Calculated properties

1. α-cristobalite SiO2(101) at a single-silanol coverage of 4.9 groups/nm², etch step (*O)TiF3 + HF(g) + H2O(g) → *OH + H2O(g) + TiF4(g) (HF breaking the last Ti-O back bond, with H2O as the proton's relay; once the site has reacted with 2 HF; Ti in place of the reacting Si atom; the site also has a dative bond to *OH), cell area 1.63 nm²: RPBE//r²SCAN+rVV10 (remark: r2SCAN+rVV10 missed its lab check on barriers; a higher saddle may lie on the way; the saddle covers only a later part of the step; the saddle covers only part of the step) reverse barrier from the adsorbed products 1.63 eV
2. the reaction CH4* → CH3* + H* on Al-terminated Ni2Al3(10-11): optB88-vdW//rev-vdW-DF2 (remark: the same calculation in rev-vdW-DF2 missed its lab check) Ea from the adsorbed reactant 1.13 eV, TS energy vs. gas-phase reactant 0.97 eV
3. surface reaction HfH(NH)Cl_ads → HfH(NH)_ads + Cl_ads on HfN(100), Hf/N termination: harmonic transition-state theory on optB88-vdW//rev-vdW-DF2 (remark: the same calculation in rev-vdW-DF2 missed its lab check on barriers) log10 of the forward rate constant in s⁻¹ at 200 °C 3.2, log10 of the forward rate constant in s⁻¹ at 300 °C 4.9, log10 of the forward rate constant in s⁻¹ at 400 °C 6.1, lg(k_rev/s⁻¹) at 300 °C, site-normalised, unit coverages 8.3
4. amorphous multicomponent oxide with In, Ga and Zn cations in a mole ratio of 5:1:3, O atom (bonded to 1 In, 1 Ga and 1 Zn; 3.99 Å from the defect) at interstitial H (charge +1; as a hydroxyl; nearest metals Zn at 2.3 Å, Zn at 2.4 Å, Zn at 2.6 Å, In at 2.8 Å and Zn at 3.0 Å): HSE06 on r²SCAN geometries (remark: such values missed their lab check; a learned potential made the glass) ¹⁷O quadrupole coupling C_Q (eQV_zz/h) 5.97 MHz
5. InMe3 adsorbed on bare tetragonal W2N(001), of the β-Mo2N type, coverage 0.68 per nm², reacted: split into InCH3 (on W) and 2 × CH3 (on W), 2 In-C bonds opened: rev-vdW-DF2 (remark: the same calculation in r2SCAN+rVV10 missed its lab check; the surface is metastable, as it has a lower form) energy change on reactive adsorption of the gas-phase molecule (negative if exothermic) -3.61 eV
6. Cl-Si(100) surface (2×1, 1 Cl on each dimer atom), etch step (*Si)2(*SiCl)SiCl → the surface without it + SiCl2(g) (SiCl2 leaving, with its neighbour's Cl; doped with As; As in place of a subsurface Si, two bonds from the site), cell area 1.18 nm²: r²SCAN+rVV10 (remark: a state is metallic, and so sensitive to the k-mesh; the saddle covers only part of the step) zero-point contribution to the activation barrier -0.04 eV
7. Si dangling bond (backed by two O and one Si) with added O near the interface of SiO2 on Si(001) (model 2), d_int = 0.9 Å (in a-SiO2, from interface #1): TASK (remark: one site in one model; a lower structure may be missing; the passivant also bonds to other atoms; the same calculation in HSE06 missed its lab check) ε(+1/0) − E_VBM, Si 0.14 eV, ε(0/-1) − E_VBM, Si 0.79 eV
8. rutile SnO2 (P42/mnm), interstitial O, net spin 1 μB at charge +1 and 0 μB at charge 0: DD-r²SCAN (remark: such values missed their lab check) classical (Franck-Condon) emission energy for radiative electron capture at charge +1 0.74 eV, E_abs for hole photoemission to the valence band from q = +1 (vertical) 3.25 eV
9. additional H atom in a-Ru70Ta30, mean of per-cell values, not corrected for tunneling: r²SCAN + harmonic transition-state theory (remark: this method missed its lab check on diffusion barriers; for H in metallic glasses such barriers are mostly above the measured ones; a learned potential made the glass; may be off by several orders of magnitude) log10 diff. coeff. (m²/s) at 25 °C -16.8, log10 diff. coeff. (m²/s) at 100 °C -14.7, log10 diff. coeff. (m²/s) at 400 °C -11.1
10. bimolecular gas-phase abstraction step F + SiH3N(CH3)2 → SiH2N(CH3)2 + HF: PBE0-D3(BJ) on a saddle from the learned potential OrbMol-v2 (remark: not checked against measurements; DFT didn't confirm this saddle) ΔEel(TS) vs. isolated reactants for the S = 1/2 path -10.4 kJ mol⁻¹
11. adsorbed Ti monomer on compressively strained Ir(111) (1.5%, biaxial): PBEsol (remark: the same calculation in r2SCAN+rVV10 missed its lab check on metal adatoms) adsorption energy relative to the free atom (negative = bound) -7.052 eV
12. SiH2Cl adsorbed on the Si-terminated NiSi2(111) surface precovered with 15.6 Si atoms/nm², supercell area of 1.15 nm²: rev-vdW-DF2 (remark: the surface itself rearranges; the layer rearranges into a lower form than its reference) q_Bader(ads) 0.00 e, change in surface work function after adsorption -0.19 eV, highest adsorbate normal-mode frequency (harmonic approximation) 2164 1/cm
13. hydroxylated α-Al2O3(0001) surface with 15.3 bridging OH groups per nm², band of the C-H stretch of CH bonded to two C and Ru (5 modes per cell) at the reacting site after the step O-H* + RuCp2 → O-Ru(C5H5)* + CpH, 1.4 nm² surface cell: PBEsol (remark: not checked against measurements; the product may have lower forms) IR band intensity per simulation cell (electric field along the surface normal) 4.9 km/mol
14. reaction of Si(NHSiH3)(NH2)2-NHSiH3 (cluster model of silicon nitride) with HO2⁻ in water that cleaves the Si-N bond of the cluster while leaving the O-O bond of HO2⁻ intact, 3 additional explicit water molecules, 1 M etchant, associative mechanism: LC-ωPBE-D3(BJ)/SMD//B3LYP-D4 (remark: this method missed its lab check) ΔGRC relative to isolated reactants (T = 25 °C) 20.8 kJ mol⁻¹, ΔGIM relative to the sum of the isolated reactants (adduct intermediate, T = 25 °C) 42.4 kJ mol⁻¹, ΔG(separated reactants → TS2) for Si–N bond cleavage with transfer of hydrogen at 25 °C 56.9 kJ mol⁻¹, Gibbs free energy change from the separated reactants to the product complex at 25 °C -16.5 kJ mol⁻¹
15. gas-phase formation of MoO2(CH3CH2O)Br and HBr from MoO2Br2 and CH3CH2OH by protonolysis: ωB97X-D3(BJ) distance between the Mo and Br atoms of the reacting bond in the first reactant 2.38 Å, Mo-Br Mayer BO (reacting bond, reactant 1) 1.03, atomic charge of Mo in the first reactant from Hirshfeld population analysis 0.83 e, length of the reacting H–O bond in the second reactant 0.96 Å, Mayer bond order (MBO) of the reactive H–O bond in the second reactant 0.98
16. amorphous multicomponent oxide with In, Ga and Zn cations in a mole ratio of 4:1:1, Ga atom (bonded to 5 O; 2.54 Å from the defect) at interstitial H (charge +1; as a hydroxyl; nearest metals Zn at 2.3 Å, Ga at 2.5 Å, In at 2.6 Å, In at 3.4 Å and In at 3.4 Å): LAK on r²SCAN geometries (remark: such values missed their lab check; a learned potential made the glass; includes a lasting rearrangement of the glass) C_Q(⁷¹Ga) 12.9 MHz
17. reduced-density amorphous InGaZnO4 (ρ = 5.24 g cm⁻³), O atom (bonded to 1 In, 1 Ga and 1 Zn; 3.34 Å from the defect) at interstitial H (charge -1; as a hydroxyl; nearest metals Zn at 2.6 Å, In at 2.7 Å, Ga at 3.4 Å, Ga at 3.5 Å and Zn at 3.6 Å): HSE06 on r²SCAN geometries (remark: such values missed their lab check; a learned potential made the glass; metals trap two of the electrons, and in HSE06 such forms are almost never as stable as charge +1; includes a lasting rearrangement of the glass) ¹⁷O quadrupole coupling C_Q (eQV_zz/h) 3.98 MHz
18. surface-hydroxylated bixbyite-structured Y2O3(111) bearing 3.1 bridge-bonded OH per nm², C atom (in C3H9Si; bonded to 3 H and Si; C-Si 1.88 Å) of reacted SiMe3Cl (split into C3H9Si (on O) and Cl (on Y)), adsorbate coverage of 0.52 per nm²: HSE06 ΔSCF on r²SCAN+rVV10 geometries (remark: not checked against measurements; other products may be lower) C 1s BE shift referenced to C attached to 3 H and one Si in chlorotrimethylsilane vapor -1.50 eV
19. (Pb, Ta) co-doped rutile TiO2 with 1 Pb and 2 Ta on Ti sites in 16 formula units, energetically preferred among sampled configurations, mechanically free, P1 structure: r²SCAN+rVV10 (remark: not checked against measurements; the rutile cell can't hold a distortion that may lower it) computed band gap 0.95 eV
20. wurtzite GaN, Ir_{Ga}, charge 0, spin 1, about Cs symmetry, nucleus: N with 3 Ga at 1.92 to 1.93 Å and 1 Ir at 2.13 Å, 2.13 Å from the atom with the most spin: DD-PBE0 on HSE06 geometries ¹⁴N isotropic hyperfine coupling constant 16.5 MHz, axial part b of the ¹⁴N hyperfine interaction (A∥ = a_iso + 2b) 3.33 MHz, CQ(¹⁴N) 0.29 MHz, net unpaired spin inside the atomic Voronoi polyhedron 0.196 electrons
21. 4H-SiC(0001) with one H per top Si atom, after an uptake of 12.2 H nm⁻², removal of one surface atom as CH4(g), 0.98 nm² supercell: r²SCAN+rVV10 (remark: not checked against measurements; a rebuilt layer, which a real surface needn't reach; an upper bound; on the hexagonally stacked one of this polytype's two terraces) E_removal (easiest site found, any ligands from the surface) 1.82 eV
22. amorphous Hf2Si2O5N2, reaction Si-O + H2 → Si-H + H-O of one molecule with one Si-O bond, at one 1.61 Å bond picked for a low transition state, with the attacked Si bonded to 3 O and 1 N, and the leaving O to 1 Si and 1 Hf at an angle of 97° to the bond: PBE0-D3(BJ) on r²SCAN+rVV10 geometries (remark: not checked against measurements; a learned potential made the glass; other bonds change too; the search is unsure in glasses with a metal) reactant complex energy with respect to the isolated molecule and the empty glass 0.41 eV
23. near-interface interstitial O atom in the Al2O3-on-Al0.25Ga0.75N(0001) stack, Al0.25Ga0.75N(0001) Ga-face/amorphous Al2O3, interface 1, 3.8 Å into the Al2O3, bonds to 2 Al + 1 O (q = 0), to 3 Al (q = -2): HSE06 (remark: one site in one model; a metastable level; this method missed its lab check) thermodynamic charge-state transition energy (-1/-2) measured from the valence band top of amorphous Al2O3 1.93 eV, E_CBM(a-Al2O3) − ε(-1/-2) 3.51 eV
24. amorphous In-Zn oxide (In:Zn = 1:2), O atom (bonded to 2 In and 2 Zn; 2.48 Å from the defect) at an O vacancy holding one H (charge -1; as H on metal; the missing O was bonded to 1 In and 3 Zn; nearest metals Zn at 1.9 Å, Zn at 2.1 Å, In at 2.3 Å, Zn at 2.4 Å and Zn at 2.8 Å): LAK on r²SCAN geometries (remark: such values missed their lab check; a learned potential made the glass; it may ionize in a larger cell; metals trap two of the electrons, and in HSE06 such forms are almost never as stable as charge +1; the sign means little, as η is near 1) ¹⁷O quadrupole coupling C_Q (eQV_zz/h) -1.85 MHz